Computed values

Compound & Method & Result \\
\hline
P4/mbm Hf3Si2(100) on R-3m CaCN2(01-12) & r2SCAN+rVV10 & shortest interfacial contact distance 2.18 Å; interface dipole potential step ΔV 0.99 eV \\
Tm(10$\bar{1}$1) [P6$_3$/mmc] grown on CaF$_2$(111) [Fm$\bar{3}$m] & r2SCAN+rVV10 & shortest interfacial contact distance 2.23 Å; interface dipole potential step ΔV 1.44 eV \\
TiSi$_2$(010) [Cmcm] grown on BiGaO$_3$(100) [Pcca] & r2SCAN+rVV10 & shortest interfacial contact distance 1.78 Å; interface dipole potential step ΔV 0.13 eV \\
Au(100) [Fm$\bar{3}$m] grown on Ca$_4$Bi$_2$O(001) [I4/mmm] & r2SCAN+rVV10 & shortest interfacial contact distance 2.74 Å; interface dipole potential step ΔV 1.87 eV \\
NbB(001) [Cmcm] grown on Pd$_3$P$_2$S$_8$(0001) [P$\bar{3}$m1] & r2SCAN+rVV10 & shortest interfacial contact distance 1.79 Å; interface dipole potential step ΔV -1.84 eV \\
Nb$_5$Se$_4$(100) [I4/m] grown on BeSiN$_2$(010) [Pna2$_1$] & r2SCAN+rVV10 & shortest interfacial contact distance 2.15 Å; interface dipole potential step ΔV -0.71 eV \\
YSi$_2$(11$\bar{2}$0) [P6/mmm] grown on TaVO$_5$(010) [Pnma] & r2SCAN+rVV10 & shortest interfacial contact distance 1.71 Å; interface dipole potential step ΔV -2.31 eV \\
PtAl(100) [P2$_1$3] grown on AlP(100) [F$\bar{4}$3m] & r2SCAN+rVV10 & shortest interfacial contact distance 2.32 Å \\
Pbcn W2C(101) on P63mc InN(0001)A & r2SCAN+rVV10 & shortest interfacial contact distance 1.92 Å; interface dipole potential step ΔV -0.10 eV \\
Pa-3 PdAs2(110) on Fm-3m HfO2(110) & r2SCAN+rVV10 & shortest interfacial contact distance 1.79 Å; interface dipole potential step ΔV 2.00 eV \\
PdTe(10$\bar{1}$0) [P6$_3$/mmc] grown on Bi$_2$MgO$_6$(110) [P4$_2$/mnm] & r2SCAN+rVV10 & shortest interfacial contact distance 1.95 Å; interface dipole potential step ΔV -1.84 eV \\
TiSb$_2$(110) [I4/mcm] grown on SiO$_2$(101) [I$\bar{4}$2d] & r2SCAN+rVV10 & shortest interfacial contact distance 2.01 Å; interface dipole potential step ΔV -0.18 eV \\